First-principles data

With HISS, we obtain for a Si dangling bond (backed by three C) near the interface of nitrided SiO2 on the polar faces of 4H-SiC (0.7 Å into the 4H-SiC from interface 1, the Si face, (0001), of 4H-SiC against nitrided SiO2, total charge +1, reaction: Si-H → bare Si + H on a nearby anion) (remark: one path at one site in one model; the same calculation in HSE06 missed its lab check) a reverse energy barrier of 1.17 eV.
Calculations on SiGe (F-43m) with V on 3.12% of the Si sites (7.3×10²⁰ cm⁻³) (ordered alloy, periodic array of neutral dopants, at the undoped r2SCAN lattice, no spin-orbit coupling) with TASK on r2SCAN geometries (remark: not checked against measurements) yield a Fermi energy measured down from the top of the valence band in the dopant-free host with as many holes and a uniform neutralizing background of 0.329 eV.